Formula  Space group  Case  Functional  Remark  Configurational energy (I$\bar{4}$2d ordering taken as zero) [meV per atom]
HgSnAs2  Pmn21  -  PBEsol  -  32.25
Mg2STe  Cm  -  MS0  -  45.08
AgGaSe$_{2}$  Aem2  -  B3LYP  doubtful: it includes the strain energy of another functional's geometry  46.66
InAlBi$_{2}$  Pmn2$_{1}$  -  HSE06  doubtful: it includes the strain energy of another functional's geometry  4.794
Al$_{2}$PSb  Fdd2  atomic ordering with I$\bar{4}$ symmetry  SevenNet-0 (machine-learned potential)  -  0.000
AgAlTe2  Pmn21  -  WC  doubtful: it includes the strain energy of another functional's geometry  76.24
Ga$_{2}$AsSb  Amm2  -  HSE06  doubtful: it includes the strain energy of another functional's geometry  14.39
MgHgTe$_{2}$  Pmn2$_{1}$  -  PBEsol  -  -2.645